BiIr2O6 (space group P-31m), Bi_i (q = 0) center, pure-element reservoirs, 27-atom supercell
functional: PBEsol
remark: not the ground state; doubtful
defect formation energy: 2.20 eV

SnCu2SrSb2 (space group P-3m1)
functional: AM05
density of states within about 0.4 eV of the Fermi level: 0.199 states/eV per atom

CsB3H8 (space group Cmcm), neutral Cs vacancy, 72-atom cell, from the pure elements
functional: HSE06
defect formation energy: 5.40 eV

MoTaHf2Si2 (space group Pmn2_1)
functional: PET-OMAD-S (machine-learned potential)
energy of formation: -0.76 eV per atom

Li3BrI2 (space group Imm2)
functional: PET-MAD-S 1.6 (machine-learned potential)
remark: without LO-TO splitting
top optical phonon: 331 cm⁻¹

(100) Ni2LaSi2 surface (space group P4/nmm), 6.1 Å slab
functional: HSE06
computed band gap: 0.00 eV

(100) CdSbP surface (space group C2), 4.4 Å slab
functional: HISS
electron affinity: 3.29 eV

niobium gallium carbide MAX phase (space group P6_3/mmc), Au_Nb center, 1 of 16 replaced
functional: TASK
density of states within about 0.4 eV of the Fermi level: 0.371 states/eV per atom